TASK gives a near-interface Si_C defect in SiO2/4H-SiC(11-20) (4H-SiC side of interface 1, depth 2.0 Å, site with 4 Si neighbors) (remark: one site in one model; one charge is only metastable; includes a wider rearrangement of the stack; the same calculation in HSE06 missed its lab check) an E(0/-1) − E_V in terms of the 4H-SiC valence band edge of 3.02 eV and an E(-1/-2) − E_V in terms of the 4H-SiC valence band edge of 3.18 eV.

HSE06 gives an interstitial H defect in the near-interface region of an Al2O3/4H-SiC(0001) stack (3.8 Å deep in amorphous Al2O3, counted from interface 2 (C face (000-1) of 4H-SiC), coordinated by 2 O at charge +1, by 1 O at charge -1) (remark: one site in one model; includes a wider rearrangement of the stack; involves a charge that breaks a bond of the interface's own; the H stays a proton, with its electrons on the stack's own atoms; this method missed its lab check) an E(+1/-1) − E_V in terms of the 4H-SiC valence band edge of 0.96 eV, a +1/-1 ionization level below the CBM of 4H-SiC of 2.17 eV, a thermodynamic charge-state transition energy (+1/-1) measured from the valence band top of amorphous Al2O3 of 3.06 eV and an energy from the +1/-1 transition level up to the amorphous Al2O3 CBM of 2.38 eV.